Formula	Symmetry	Case	Method	Remark	Result
surface dissociation step CHNH* + * → CNH* + H* on Hf/N-terminated HfN(100)	-	-	rev-vdW-DF2	this method missed its lab check; the program warned about an electronic state	barrier height from the adsorbed reactant to the transition state 1.18 eV
gaseous InHF2	-	name: difluorohydridoindium	binary-encounter-Bethe (BEB) theory on Hartree-Fock orbitals with an ωB97M-V threshold	not checked against measurements	total cross section for ionization by electron impact at 200 eV 5.40 Å²; total cross section for ionization by electron impact at 500 eV 3.63 Å²; total cross section for ionization by electron impact at 1000 eV 2.34 Å²
the sixth transition state in the aqueous cleavage of the Si-N bond of Si(NH2)2F-N(SiH3)2 (a cluster model of silicon nitride) by H3PO4	-	3 further explicit waters, etchant at 1 mol/L, associative path; at this point: Si-N breaks	ωB97M-V/SMD//B3LYP-D4	-	Wiberg index of the scissile Si–N bond to the leaving group 0.12; net atomic charge of the silicon centre from intrinsic atomic orbitals 1.87 e; IAO charge on the leaving N -1.16 e
EtOH adsorbed on Mo(110), with half a layer of O in threefold hollows (2×1)	-	molecular adsorbate, areal density 0.89 nm⁻²	r2SCAN+rVV10	not checked against measurements	Ead (negative values indicate attraction to the surface) -1.12 eV
amorphous SiO2 surface bearing 4.1 OH groups per nm²	-	tricarbonyl(trimethylenemethane)ruthenium adsorbed on a full inhibitor layer of (3-aminopropyl)triethoxysilane (bound by APTES + H* → SiC7H18NO2* + C2H6O; 1.4 per nm²), in-plane cell area 1.45 nm²	transition-state theory on HSE06-D3(BJ)//r2SCAN+rVV10	not checked against measurements; one patch of a glass that a learned potential made; the slab has a lower form; with estimated vibrations	Arrhenius E_des for intact molecular desorption at 250 °C 0.52 eV; log10(k_des/s⁻¹) for molecular desorption at 150 °C 11.3; log10(k_des/s⁻¹) for molecular desorption at 250 °C 12.5
melt-quenched amorphous InGaZnO4 (quench rate 270 K/ps)	-	Ga atom (neighbours O at 1.87, 1.87 and 1.91 Å; H at 1.51 Å; nearest metal In at 2.96 Å; 1.51 Å from the defect) at an O vacancy holding one H (charge -1; as H on metal; the missing O was bonded to 2 In and 1 Ga; nearest metals Zn at 1.7 Å, In at 2.0 Å, In at 2.5 Å, Zn at 3.0 Å and Ga at 3.5 Å)	DFT-r2SCAN	not checked against measurements; a learned potential made the glass; it may ionize in a larger cell; metals trap two of the electrons, and in HSE06 such forms are almost never as stable as charge +1; without the cell's charged background, about 0.2 eV higher per unit of positive charge; with the core hole its sign may differ	initial-state gallium 1s core-electron binding energy minus its mean value in the film without defects 0.01 eV; defect-induced initial-state shift in the Ga 1s binding energy of the same atom -0.36 eV
amorphous InGaZnO_x (In/Ga/Zn molar ratio 2/1/2)	-	In atom (bonded to 5 O; 3.82 Å from the defect) (the higher in coupling of 2 such) at interstitial H (charge -1; as H on metal; nearest metals Zn at 1.7 Å, Zn at 1.7 Å, In at 2.7 Å, In at 3.2 Å and Zn at 3.4 Å)	HSE06 on r2SCAN geometries	such values missed their lab check, which had only other elements; a learned potential made the glass; usually not the lowest form at this charge	¹¹⁵In NQCC (C_Q) 163 MHz
α-Al2O3	R-3c	beryllium incorporated on the aluminum sublattice (Be_Al), q = -1, Be displaced from the lattice site, without electron-phonon scattering, isotropic average	PBEsol (partly with r2SCAN force constants) + T-matrix and Boltzmann transport	the same calculation in r2SCAN missed its lab check on dopants that give free carriers; the defect's scattering is probably a little low	300 K lattice thermal conductivity at a defect density of 1E17 cm-3 36.5 W/mK; κL at 300 K with 1 × 10¹⁸ defects/cm³ 36.4 W/mK; lattice thermal conductivity κl (300 K, 1e19 defects/cm³) 35.8 W/mK; lattice thermal conductivity κL (300 K, 1e20 defects/cm³) 31.6 W/mK; lattice thermal conductivity κL (300 K, 1e21 defects/cm³) 20.5 W/mK
MgF2 (110) surface	-	reaction MgH* + F* + H2(g) → MgH2* + HF(g) at a top Mg atom (originally bonded to 5 F), 1.58 nm² slab cell	RPBE//r2SCAN+rVV10	not checked against measurements; a state may be metastable	ΔE of ligand uptake 2.23 eV
N2H4* → 2 NH2* on Cl-precovered Rh(111) (4.0 Cl/nm²)	-	1.01 nm² surface supercell	harmonic transition-state theory on rev-vdW-DF2	this method missed its lab check on clean surfaces' barriers; any barrier to entering the layer is left out	log10(reaction probability per collision from the gas) at 300 °C, site blocking by the layer ignored 0.0
monoclinic HfO2	-	nitrogen incorporated on the oxygen sublattice (N_O), at the O site with 4 Hf neighbors (average distance 2.20 Å), spin moment 1 μB in the 0 charge state and 0 μB in the -1 charge state, with the 0 charge state in a metastable structure	HISS	one charge is never the lowest (negative U); such values missed their lab check	energy released on relaxing charge state 0 from the equilibrium geometry of charge state -1 to its own 1.27 eV; Huang–Rhys factor on the q = 0 potential energy surface, starting from the q = -1 structure 40; effective harmonic phonon energy of the q = 0 potential energy curve in the 0/-1 configuration coordinate diagram 27 meV; energy released on relaxing charge state -1 from the equilibrium geometry of charge state 0 to its own 1.42 eV; Huang–Rhys factor on the q = -1 potential energy surface, starting from the q = 0 structure 39; effective harmonic phonon energy of the q = -1 potential energy curve in the 0/-1 configuration coordinate diagram 32 meV
removal of AsH3 from gaseous SnH2(AsH3) to leave SnH2	-	-	ωB97M-V//ωB97X-D3(BJ)	not checked against measurements	D_0 0.45 eV
B-Ta2O5	C2/c	gadolinium incorporated on the tantalum sublattice (Gd_Ta), chemical potentials referenced to the elemental phases	DFT-HSE06	a hybrid suits this metal reservoir poorly; the guest's 4f shell is frozen; not checked against measurements	energy of defect formation with the Fermi level at the gap centre 1.76 eV; favoured charge state with the Fermi energy at the middle of the band gap -2 e; E_f(q = 0, EF = E_VBM) 4.11 eV; E_f(q = -2, EF = E_VBM) 6.52 eV
the gas-phase dissociation BiF3 → BiF2 + F	-	-	CCSD(T)//ωB97X-D3(BJ)	not checked against measurements	D_0 4.47 eV
wurtzite AlN	P63mc	vacancy of N next to interstitial H, charge +2, C3v symmetry, local vibrational mode: the only one, 2-fold degenerate	DFT-r2SCAN	the H fills the vacancy	vibrational frequency in the harmonic approximation 962 cm-1
bare W(110)	-	inhibitor layer of acetone (bound by acetone → C3H5O* + ½ H2), 1.48 nm² cell	optB88-vdW//r2SCAN+rVV10	r2SCAN+rVV10 missed its lab check on layers' densities and losses	incremental reaction energy per molecule from 0 to 0.7 molecules per nm² -1.78 eV; incremental reaction energy per molecule from 0.7 to 1.3 molecules per nm² -1.77 eV; incremental reaction energy per molecule from 1.3 to 2 molecules per nm² -1.90 eV; incremental reaction energy per molecule from 2 to 2.7 molecules per nm² -2.04 eV; incremental reaction energy per molecule from 2.7 to 4 molecules per nm² -1.00 eV; incremental reaction energy per molecule from 4 to 4.7 molecules per nm² -0.90 eV